Computed values

compound, case, theory, remark, result
oxygen vacancy near the a-La2O3/a-SiO2 interface, "4-coordinated site (all La) in amorphous La2O3, 6.1 Å away from interface 1", DFT-HSE06, one site in one model; the glass itself may hold the carrier; includes a wider rearrangement of the stack; this method missed its lab check; includes rebonding, vertical level above valence band of amorphous La2O3 (charge -1 to 0) 3.31 eV; relaxation energy after the vertical transition (charge -1 to 0) 0.63 eV; mass-weighted displacement ΔQ between the charge states (0/-1) 7.8 amu^½ Å
oxygen vacancy near the a-La2O3/a-HfO2 interface, "site in the amorphous HfO2 film, 1.3 Å off interface 1, bonds to 3 hafnium and 1 lanthanum", DFT-HSE06, one site in one model; a metastable level; the glass itself may hold the carrier; this method missed its lab check, vertical level above valence band of amorphous La2O3 (charge 0 to -1) 4.95 eV; relaxation energy after the vertical transition (charge 0 to -1) 0.75 eV; vertical level above valence band of amorphous La2O3 (charge -1 to 0) 3.36 eV; relaxation energy after the vertical transition (charge -1 to 0) 0.84 eV; mass-weighted displacement ΔQ between the charge states (0/-1) 3.7 amu^½ Å